First-principles data

amorphous Al$_2$O$_3$ with one added In atom (charge state 0, averaged over the lowest-energy site in each cell) was studied in r2SCAN (remark: this method missed its lab check; a learned potential made the glass), where its NN distance around In equals 2.37 Å.
In on Al's site at the 1/2⟨110⟩ edge dislocation in Al [Fm-3m] (Burgers vector 1/2⟨110⟩, line along ⟨112⟩, glide plane (111), one defect per 9.8 Å of line) was studied in PBEsol, where its shortest bond length of In at the dislocation core equals 2.82 Å, its Löwdin charge on In at the dislocation core equals -0.07 e, its separation between the most favourable binding site and the centre of the dislocation core equals 1.6 Å and its excess Voronoi volume of its most stable site in the clean dislocation core equals 7.5 %.
In on Rh's site at the 1/2⟨110⟩ 60° dislocation in Rh [Fm-3m] (Burgers vector 1/2⟨110⟩, line along ⟨110⟩, glide plane (111), one defect per 8.0 Å of line) was studied in PBEsol, where its distance between In and its closest neighboring atom in the bulk equals 2.7 Å and its Lowdin charge of In, bulk equals -0.64 e.
Within r2SCAN, substitutional In solute on the Zr site at the (0001) deformation fault (I2) in hexagonal Zr [P6$_3$/mmc, No. 194] is found to have a nearest-neighbour distance of In at the site closest to the fault plane of 3.179 Å, a distance between In and its closest neighboring atom, far from the fault of 3.164 Å and a relaxation volume Ω$_{rel}$ in the bulk-like region distant from the fault of -3.3 Å^3.